| Crystal | Symmetry | System | Theory | Mean atomic volume [Å^3/atom] |
|---|---|---|---|---|
| Al2O5Sr2 | Immm | - | PBEsol | 20 |
| AsBiGa2Sn4 | Aem2 | - | PBEsol | 31 |
| B2O6PtSr | R-3 | - | r2SCAN | 12 |
| Kr | P63/mmc | at 8 GPa | HSE06+D3 | 29 |
| Ag3Mg4Ru | P4/mmm | - | PET-OMat-S (machine-learned potential) | 18 |
| NpP | Fm-3m | - | AM05 | 21 |
| CoNi3Sn2 | P-3m1 | -3.6% biaxial strain in the (0001) plane | r2SCAN | 13 |
| GaIr4La2Si3 | P-4m2 | - | SevenNet-0 (machine-learned potential) | 18 |